DFT results

NaLa2TaS2O4 in P1 | DFT (r2SCAN) | formation energy: -2.85 eV per atom
tetragonal TaTiSi in P4/nmm | DFT-LDA | formation energy: -0.54 eV per atom
triclinic Zn2GeSiSb3As in P1 | optB88-vdW (remark: doubtful: it includes the strain energy of another functional's geometry) | formation energy: -0.01 eV per atom
orthorhombic ZnPb3SeTe3 in Amm2 | DFT-LDA | formation energy: -0.32 eV per atom
YAuC2 in Amm2 | DFT (PBEsol) (remark: doubtful: it relaxed to a cell whose proportions differ from the given one's by over 8%) | formation energy: 0.21 eV per atom
orthorhombic CuAg2W in Pmmm | hybrid DFT (HSE06) | formation energy: 0.70 eV per atom
monoclinic PtSiO3 in C2/m | DFT (PBEsol) (remark: doubtful: it includes the strain energy of another functional's geometry) | formation energy: -1.53 eV per atom
trigonal Cd2ZnSSe2 in P3m1 | DFT (r2SCAN) | formation energy: -0.63 eV per atom
trigonal ZnRa2F6 in P-3m1 | DFT (PBEsol) | formation energy: -3.30 eV per atom
WNiGa in P-62m | hybrid DFT (HSE06) (remark: doubtful: it includes the strain energy of another functional's geometry) | formation energy: 0.16 eV per atom
cubic PtLaSb in F-43m | DFT-LDA | formation energy: -1.14 eV per atom
tetragonal In2GeO in I-42d | MACE-MPA-0 (machine-learned potential) | formation energy: -0.51 eV per atom
tetragonal Al3IrRh2 in P4/mmm | hybrid DFT (HSE06) (remark: doubtful: it includes the strain energy of another functional's geometry) | formation energy: -1.30 eV per atom
trigonal Pt2Hf3SSe9 in P3m1 | DFT-LDA | formation energy: -0.99 eV per atom
cubic LiMoTiZr in F-43m | DFT (r2SCAN) | formation energy: 0.13 eV per atom
cubic GaAgHf2 in Fm-3m | AM05 | formation energy: -0.22 eV per atom